Computed values

wurtzite aluminium nitride, Na_{Al}, spin-1/2 center with charge -1, near-Cs symmetry
functional: HSE
spin population summed over all Al atoms: 0.00 electrons
spin population summed over all N atoms: 0.97 electrons
spin population summed over all Na atoms: 0.03 electrons

corundum (aluminium oxide), Ca_{Al}-V_{Al} complex, defect charge -3, electron spin 1/2, point symmetry ~C1
functional: HSE
spin population summed over all Al atoms: 0.00 electrons
spin population summed over all Ca atoms: 0.02 electrons
spin population summed over all O atoms: 0.99 electrons